Computed values

We ran r2SCANh on Ga16Al16SbAs31 [No. 42] and found that its formation energy is -0.55 eV per atom. We ran r²SCAN on ZrTi4C5 [No. 87] and found that its formation energy is -0.93 eV per atom.